DFT results

Calculations on Al on Ti's site next to interstitial H in anatase TiO2 (I41/amd) (charge +1, spin 1/2, about Cs symmetry, nucleus: Ti with 6 O at 1.85 to 2.08 Å, 2.08 Å from the atom with the most spin) with PBEsol on HSE06 geometries (remark: a lower, rearranged state exists) yield an isotropic part of the ⁴⁷Ti hyperfine tensor of 2.60 MHz, a dipolar hyperfine constant T for ⁴⁷Ti (A∥ = a_iso + 2T) of -0.15 MHz, a nuclear quadrupole coupling constant CQ of ⁴⁷Ti of 17.2 MHz and a site spin magnetisation (Voronoi-cell integration) of -0.021 electrons.